DFT results

[r²SCAN] orthorhombic Ta2NbIr3Al3 (space group Amm2, #38): near-Fermi-level density of states (DOS, window half-width ≈ 0.2 eV) = 0.388 states/eV per atom